First-principles data

Calculations on Ba6Sr2MgCa3 [Imm2] with GGA-PBEsol (remark: without LO-TO splitting) yield an ω_max(Γ) of 128 cm^-1. Calculations on GaSb [P4_2/mnm] with r²SCAN yield an average volume per atom of 30 Å³/atom. With PBEsol+DMFT, we obtain for BaSrFe2O6 [Fm-3m] a maximum long-time d-shell magnetic moment in the paramagnetic phase of 3.709 Bohr magnetons and a largest instantaneous d-electron local moment of 3.877 Bohr magnetons. With r²SCAN, we obtain for MoV4 [P-1] an average volume per atom of 14 Å³/atom. With DFT-LDA, we obtain for CaMgAg4Se8 [I-4] (remark: doubtful: the cell and its end members may not have kept one structure) an energy relative to the composition-weighted average of CaAg2Se4 and MgAg2Se4 in their I41/a forms of 0.645 meV per atom. With rev-vdW-DF2, we obtain for AlHfZn4 [P6/mmm] a calculated band gap of 0.0 eV. Calculations on ZnSiPBi [I2_12_12_1] with HSE yield a m_e* of 0.08 mₑ. Calculations on PbGe2Si5 [P3m1] with HSE yield a lowest zone-centre optic mode frequency (negative when imaginary) of 38.67 cm^-1. Calculations on Cu6InSb [P-6m2] with DFT-LDA yield a DOS within ~0.2 eV of E_F of 0.310 states/eV per atom. Calculations on In4Ga3N7 [R3m] with PET-OMAD-S (machine-learned potential) yield an E_f of -0.2 eV atom⁻¹. Calculations on RbAgZnS2 [C2/c] with rVV10 (remark: doubtful: it includes the strain energy of another functional's geometry) yield an E_f of -0.8 eV atom⁻¹. With GGA-PBEsol, we obtain for NbTi3CN3 [P3m1] an E_f of -1.2 eV atom⁻¹.